β-Ga2O3 (space group C2/m) doped with 1.6×10²¹ cm⁻³ Re (4.17% substitution on the Ga sublattice), periodic array of neutral dopants, site beside 6 O, at the undoped r2SCAN lattice, site symmetry m, no spin-orbit coupling | HSE06 on r²SCAN geometries (remark: not checked against measurements; other states lie between the host-like edges) | calculated doped-supercell band gap (filled to empty bands, sampled k-points) 0.199 eV
Ti-doped 4H-SiC (P6₃mc, 1.56% of C sites substituted, 7.6×10²⁰ cm⁻³), periodic array of neutral dopants, site beside 4 Si (quasi-cubic), at the undoped r2SCAN lattice, site symmetry m, no spin-orbit coupling | HSE06 on r²SCAN geometries (remark: not checked against measurements; other states lie between the host-like edges) | calculated doped-supercell band gap (filled to empty bands, sampled k-points) 1.305 eV
hexagonal SiC (4H, P6₃mc) with 3.0×10²¹ S atoms/cm³ occupying 6.25% of the C positions, periodic array of neutral dopants, site beside 4 Si (hexagonal), at the undoped r2SCAN lattice, site symmetry 3m, no spin-orbit coupling | r2SCAN (remark: not checked against measurements; the structure may be peculiar to so small a cell; another form is close in energy, and other methods may prefer it) | calculated doped-supercell band gap (filled to empty bands, sampled k-points) 0.532 eV
Se-site-doped 2H-MoSe2 (P63/mmc) with an atomic ratio Ge/(Se + Ge) of 2.08% (6.7×10²⁰ cm⁻³), bulk layered crystal, periodic array of neutral dopants, at the undoped r2SCAN+rVV10 lattice, no spin-orbit coupling | TASK on r²SCAN+rVV10 geometries (remark: not checked against measurements; other states lie between the host-like edges) | calculated doped-supercell band gap (filled to empty bands, sampled k-points) 0.550 eV